With GGA-PBEsol, we obtain for AgAlO2 in I-42d, #122 a bulk modulus K of 127 GPa.
Calculations on Mg3CdZn3O7 in Cm with HSEsol yield a theoretical maximum bandgap in the neighbourhood of the Fermi energy of 2.756 eV and a theoretical HOMO-LUMO energy gap ΔEHL of 2.756 eV.
Calculations on FeCoNi2 in Pm with GGA-PBEsol (remark: doubtful: it relaxed to a cell whose proportions differ from the given one's by over 8%) yield a formation energy per atom of -0.01 eV/atom.
Calculations on Sn2PtS6 in R-3, #148 with PET-OMat-S+D3(BJ) (machine-learned potential) (remark: doubtful: it relaxed to a cell whose proportions differ from the given one's by over 8%) yield a bulk modulus K of 40 GPa.
With r²SCAN, we obtain for Ti3SnC in Cmcm, #63 an average DOS within approximately ±0.4 eV of the Fermi level of 0.638 states/eV per atom.
With r²SCAN, we obtain for a (110)-oriented surface of Ta5Mo4 in I4/mmm, #139 (6.8-Å-thick slab) a workfunction of 4.77 eV.
With r²SCAN, we obtain for a (10-10) surface slab of LaPtPdIn (with a thickness of about 8 Å) an average DOS within approximately ±0.2 eV of the Fermi level of 0.552 states/eV per atom.
Calculations on a neutral missing iron atom (VFe) in Sr3FeN3 in P63/m, #176 (relative to the pure elements, supercell of 28 atoms) with SevenNet-0 (machine-learned potential) yield an E_f of 3.63 eV.
Calculations on Co2Pd2Ni3 in R3m, #160 with EAM (force field) (remark: without LO-TO splitting) yield a maximum zone-center phonon frequency (no LO-TO splitting) of 303 1/cm.
Calculations on a 2D form of ZrTi2SnSe8 with HSEsol yield an ionisation energy of 6.11 eV.
Calculations on a neutral missing nickel atom (VNi) in Sr4NiO6 in R-3c, #167 (calculated in a cell of 44 atoms) with GGA-PBEsol yield a net magnetic moment of the simulation cell (spin only) of 4 Bohr magnetons and a largest local spin magnetic moment μ_spin of 0.309 Bohr magnetons.
Calculations on Al substituting for Ti in TiSnS4 in I-4 (1 in 5) with r²SCAN yield a substitution energy E_sub of 1.93 eV.